DFT results

amorphous HfO2 with 6.7 OH per nm², then modified (added HF: 0.8 per nm²), recoil ejection of F from the surface, fluorine at a depth of 0.48 Å from the slab's highest atom, attached through 1 F–Hf bond, recoiling perpendicularly outward, 0 K, 1.19 nm² cell by r2SCAN molecular dynamics (remark: not checked against measurements; the fragment may still share charge with the slab where its flight was stopped; a learned potential made the glass) -> threshold recoil energy E_th 8.50 eV, ratio of the threshold recoil energy T_th to the fixed-atom removal energy E_rem 1.16